compound, system, functional, remark, result
amorphous Ga-Zn oxide (Ga:Zn = 1:2), "O atom (bonded to 3 Ga; 3.31 Å from the defect) at interstitial H (charge -1; as a hydroxyl; nearest metals Ga at 2.3 Å, Ga at 2.5 Å, Ga at 2.5 Å, Zn at 3.0 Å and Zn at 3.5 Å)", HSE06 on r²SCAN geometries, "such values missed their lab check; a learned potential made the glass; metals trap two of the electrons, and in HSE06 such forms are almost never as stable as charge +1", ¹⁷O quadrupolar coupling constant C_Q 6.25 MHz
Ta segregated at the Σ3 (111)[1-10] symmetric tilt grain boundary in fcc Ir, 1 solute atom per 0.77 nm², DFT (PBEsol), the same calculation in r2SCAN missed its lab check, "segregation energy at the most stable site, relative to a substitutional site in bulk Ir (negative = favorable segregation) -0.11 eV"
SiF3N(CH3)2 adsorbed on δ-Ni2Si(100) (b < a < c setting) with Ni termination, -, r²SCAN+rVV10//rev-vdW-DF2, the same calculation in rev-vdW-DF2 missed its lab check on binding energies, "ΔG_ads (harmonic approximation, 200 °C, 10 Pa) 0.03 eV; ΔG_ads (harmonic approximation, 300 °C, 10 Pa) 0.30 eV"
Pt diffusion along the coincidence interface of Cu(111) with bcc Ta(110), "commensurate 14:10 supercell, rotated 10.2°, with Ta strained 3.1%/-2.7%", DFT (PBEsol), the same calculation in r2SCAN missed its lab check; an idealized interface, segregation energy relative to the most stable site in bulk Cu (negative = favourable) -0.73 eV